Computed values

[r2SCAN+rVV10] F-Si(110) surface with each top Si atom singly terminated, etch step H(g) → H (on the site's own Si), with none of the surface's bonds parted (the first reaction of H• near the Si-Si chain bond of (*Si)(*SiF)2SiF), 1.25 nm² surface cell: length of the new Si-H bond in the product = 1.54 Å